1. non-crystalline Si₃N₄ with 4.3 surface NH₂ and 4.3 surface NH per square nanometer, reaction C2F3O2* + H2O → CF3COOH + OH* at a full inhibitor layer of CF3COOH (bound by CF3COOH + NH2* → C2O2F3* + NH3; 3.4 per nm²), 1.16 nm² cell: r2SCAN+rVV10 (remark: one patch of a glass that a learned potential made; the slab has a lower form) Bader charge on the reacting Si atom in the transition state 3.21 e, Bader charge on the reacting H atom in the transition state 0.65 e
2. amorphous Ga-Zn oxide (Ga:Zn = 5:1), O atom (bonded to 4 Ga; 3.70 Å from the defect) at interstitial H (charge -1; as H on metal; nearest metals Ga at 1.5 Å, Ga at 1.8 Å, Ga at 3.0 Å, Ga at 3.1 Å and Ga at 3.2 Å): DFT-r2SCAN (remark: such values missed their lab check; a learned potential made the glass; usually not the lowest form at this charge) ¹⁷O quadrupole coupling constant (C_Q) 2.92 MHz, EFG asymmetry parameter η 0.35
3. clean TiN (100) facet, reaction [C6H6N]* + Mo(NtBu)2(NMe2)2 → NMe2* + [C6H6N]Mo(NtBu)2(NMe2) (Mo(NtBu)2(NMe2)2 = bis(tert-butylimido)bis(dimethylamido)molybdenum) at a full inhibitor layer of aniline (bound by aniline → C6H6N* + ½ H2; 4.5 per nm²), 1.78 nm² cell, gas at 10 Pa: transition-state theory on r2SCAN+rVV10 (remark: not checked against measurements; from a constrained structure, not a true saddle; its electronic state is in doubt; with estimated vibrations) lg(A/s⁻¹) for the forward reaction of the adsorbed reactant, T = 250 °C 8.6, log10 of the rate constant from the adsorbed state in s⁻¹ at 250 °C -46.5
4. amorphous InGaZnO4 (cooled at 3 K/ps), O atom (bonded to 2 In and 1 Ga; to 1 In, 1 Ga and 1 Zn without the defect; 3.72 Å from the defect) at an O vacancy (charge 0; the missing O was bonded to 2 In and 1 Zn; nearest metals In at 1.8 Å, In at 1.9 Å, Zn at 2.0 Å, Ga at 3.0 Å and Zn at 3.4 Å): DFT-r2SCAN (remark: not checked against measurements; a learned potential made the glass; with the core hole its sign may differ) initial-state O 1s core-level binding energy shift relative to the O average in the defect-free film -0.31 eV, initial-state chemical shift of the O 1s XPS binding energy from the same atom's defect-free value -0.21 eV
5. Si dangling bond with threefold C back-bonding near the nitrided SiO₂/4H-SiC interfaces on the polar c-plane faces, 0.7 Å into the 4H-SiC from interface 1, the Si face, (0001), of 4H-SiC against nitrided SiO2, total charge 0, reaction: Si• + HF → Si-F + H: LC-ωPBE (remark: one path at one site in one model; the reactants have a lower arrangement; not checked against measurements) forward barrier height 0.98 eV
6. H-covered 4H-SiC(11-20), reaction H(g) + H* → H2(g) (abstraction by a radical) at a surface Si atom, 1.07 nm² cell: ωB97M-V//r2SCAN+rVV10 (remark: not checked against measurements) ΔE_rxn from the separated reactants to the separated products -0.53 eV, reaction energy from separated reactants to adsorbed products, before desorption -0.60 eV, desorption energy E_des (gaseous product) 0.07 eV
7. isolated system of one neutral hydrogen atom and one neutral neon atom, lowest electronic state found, relative to the separate atoms: scalar-relativistic Hartree-Fock (remark: not checked against measurements) interaction energy at a separation of 0.25 Å 168.2 eV, interaction energy at a separation of 0.3 Å 109.3 eV, interaction energy at a separation of 0.35 Å 72.95 eV, interaction energy at a separation of 0.4 Å 49.85 eV, interaction energy at a separation of 0.45 Å 34.85 eV, interaction energy at a separation of 0.5 Å 24.97 eV
8. bare W(110), full inhibitor layer of aniline (bound by aniline → C6H6N* + ½ H2), 1.48 nm² cell, 2.0 molecules per nm²: RPBE//r2SCAN+rVV10 (remark: r2SCAN+rVV10 missed its lab check on layers' densities and losses; the full layer's count is a toss-up) average reaction energy per molecule -0.58 eV, energy change on re-adsorption of the most loosely bound inhibitor molecule -0.32 eV
9. rupture of the Si–N linkage upon OH⁻ attack on Si(NH₂)(OH)₂–N(SiH₃)₂ (a molecular model of silicon nitride) in aqueous media, 3 further explicit waters, etchant at 1 mol/L, associative path: ωB97M-V/SMD//B3LYP-D4 (remark: this method missed its lab check) ΔE_elec of the reactant complex vs. separated reactants -87.5 kJ mol⁻¹, electronic energy ΔE of transition state 1 (hydrogen transfer and Si–O bond formation) referenced to the free reactants -31.3 kJ mol⁻¹, Eel(INT1, adduct) − Eel(separated reactants) -74.3 kJ mol⁻¹, electronic energy of the second saddle point (H transfer) relative to the separated-reactant asymptote -43.4 kJ mol⁻¹, electronic energy of the addition intermediate Int2 relative to the separated-reactant asymptote -67.2 kJ mol⁻¹, electronic energy of TS3 (H transfer) relative to the separated reactants -58.7 kJ mol⁻¹
10. amorphous oxide with a metal composition of In:Ga:Zn = 4:1:1, In atom (neighbours O at 2.07, 2.16, 2.18, 2.23 and 2.27 Å; nearest metal In at 3.19 Å; 2.17 Å from the defect) at an O vacancy (charge +1; the missing O was bonded to 4 In; nearest metals In at 2.2 Å, In at 2.2 Å, In at 2.3 Å, In at 2.7 Å and In at 3.8 Å): DFT-r2SCAN (remark: not checked against measurements; a learned potential made the glass; it may ionize in a larger cell; this method's Ga and In couplings were 30 to 70% too small in two measured radicals; the isotropic part lacks core polarization; this form is never the stable one in HSE06) ¹¹⁵In Fermi contact hyperfine coupling 757 MHz, principal value of A(¹¹⁵In) with the smallest magnitude 739 MHz, middle eigenvalue of the In-115 hyperfine matrix (ordered by magnitude) 740 MHz, strongest principal hyperfine coupling to the indium-115 nucleus 792 MHz
11. bare Si(100), with buckled dimers (p(2×2)), Pt atom (bonded to 4 C, and to Si of the surface) of intact adsorbed Pt(MeCp)Me3, coverage 0.85 per nm²: HSE06 ΔSCF on r2SCAN+rVV10 geometries (remark: its lab check passed, but had no case like this; partly dissociated, with a bond stretched by over 18%; its calibration, in a metal, may not carry over; at best metastable, as a reacted form is lower; less sure, as electrons probably drifted into a level that the hole pulls down; less sure for a transition metal in a compound) binding energy Eb of the platinum 4f7/2 level with respect to the vacuum level of the surface without adsorbates (calibrated to one measured line) 78.53 eV
12. cyclo[CCCH2CH2CHCCH2CH] adsorbed on Ir(211): rev-vdW-DF2 net adsorbate charge (Bader partitioning of the electron density) -0.47 e, adsorption-induced work function shift Δφ for a surface area of 1.09 nm² per adsorbate -0.98 eV, top harmonic vibrational frequency of the adsorbed species 3018 cm-1
13. pyrrole adsorbed on bare Mo(110), coverage 0.89 per nm², intact: r2SCAN+rVV10 E_def(surface) 0.28 eV, E(adsorbate in adsorbed geometry) − E(relaxed free adsorbate) 2.86 eV, ΔE_int of the deformed adsorbate and slab -5.63 eV, nonlocal vdW term of the adsorption energy -0.56 eV
14. amorphous oxide with a metal composition of In:Ga:Zn = 10:1:1, O atom (bonded to 3 In and 1 Ga at 1.99 to 2.16 Å), defect-free, quenched sample 2: HSE06 on r2SCAN geometries (remark: such values missed their lab check; a learned potential made the glass) ¹⁷O quadrupole coupling constant (C_Q) -2.02 MHz
15. reaction Si(OH)₃-OAl(OH)₂(H₂O) + H2O (aqueous Si–O cleavage, Al silicate cluster model), 3 further explicit waters, in pure water, associative path: ωB97M-V/SMD//B3LYP-D4 (remark: this method missed its lab check; the change with temperature is unreliable; the metal has fewer neighbors than in many solids, so may react far more easily than its film; the metal may hold too few waters; forms with a further bridge, which can be much lower, were left out) ΔG‡ at 80 °C (maximum rise in G from the reactants or any prior minimum) 84.7 kJ mol⁻¹, log10 of the per-bond transition state theory rate in s⁻¹ at 80 °C in pure H2O 0.3, ΔG‡ at 160 °C (maximum rise in G from the reactants or any prior minimum) 94.7 kJ mol⁻¹, log10 of the per-bond transition state theory rate in s⁻¹ at 160 °C in pure H2O 1.5
16. fragmentation of adsorbed CH₂NH into CH₂ and NH adspecies on Al-terminated Al₃Ti(110): rev-vdW-DF2 breaking C-N bond distance at the TS 1.88 Å, ν‡ (magnitude of the imaginary frequency, fixed slab) 577 cm-1, Bader charge on the adsorbate in the transition state (net) -1.93 e, change in forward activation energy on including zero-point energy -0.12 eV